DFT results

1. FeNi₄Zn₃ in P4/mmm, +2% biaxial strain in the (001) plane: DFT (PBEsol) ΔE vs. the undeformed cell 2.664 meV per atom, half-trace of the in-plane stress tensor (compression negative) 2.103 GPa
2. orthorhombic silicon disulfide, -4.5% biaxial strain in the (010) plane, other dimensions held: PBEsol+D3 (remark: doubtful: it relaxed to a cell whose proportions differ from the given one's by over 8%) ΔE vs. the undeformed cell 25.26 meV per atom, half-trace of the in-plane stress tensor (compression negative) -3.917 GPa
3. In₃GaAs₂Sb₂ in Pmm2, +3% biaxial strain in the (001) plane, other dimensions held: r2SCAN meta-GGA ΔE vs. the undeformed cell 18.02 meV per atom, half-trace of the in-plane stress tensor (compression negative) 3.011 GPa
4. CsLaS₂ in R-3m, +0.8% biaxial strain in the (11-20) plane: r2SCAN meta-GGA ΔE vs. the undeformed cell 0.967 meV per atom, half-trace of the in-plane stress tensor (compression negative) 0.630 GPa
5. V₂CoNiSi₂ in P-4m2, -1% biaxial strain in the (001) plane: MACE-MPA-0 (machine-learned potential) ΔE vs. the undeformed cell 2.160 meV per atom, half-trace of the in-plane stress tensor (compression negative) -2.529 GPa
6. Sn₃SeTe₂ in I4/mmm, +1% uniaxial strain along [001]: DFT (PBEsol) ΔE vs. the undeformed cell 1.169 meV per atom, σ (uniaxial, tension positive) 1.260 GPa
7. TaCo₂ in Fd-3m, +1.5% biaxial strain in the (001) plane, other dimensions held: EAM (force field) ΔE vs. the undeformed cell 7.445 meV per atom, half-trace of the in-plane stress tensor (compression negative) 5.909 GPa
8. Pb₂SnTiO₆ in Fm-3m, +2.25% biaxial strain in the (001) plane, other dimensions held: r2SCAN meta-GGA ΔE vs. the undeformed cell 15.09 meV per atom, half-trace of the in-plane stress tensor (compression negative) 8.292 GPa
9. In₄Ga₃AlAs₈ in P-4m2, +3% uniaxial strain along [110]: DFT (PBEsol) ΔE vs. the undeformed cell 3.928 meV per atom, σ (uniaxial, tension positive) 1.796 GPa
10. MnCo₂Zn₃ in Cmmm, +1% biaxial strain in the (001) plane, other dimensions held: MACE-MPA-0 (machine-learned potential) ΔE vs. the undeformed cell 2.389 meV per atom, half-trace of the in-plane stress tensor (compression negative) 2.916 GPa
11. TlInB₂O₆ in R-3, -3% biaxial strain in the (11-20) plane, other dimensions held: r2SCAN meta-GGA (remark: doubtful) ΔE vs. the undeformed cell 24.34 meV per atom
12. SnS2 in R-3m, +0.5% biaxial strain in the (10-10) plane: r2SCAN+D3(BJ) ΔE vs. the undeformed cell 0.243 meV per atom, half-trace of the in-plane stress tensor (compression negative) 0.419 GPa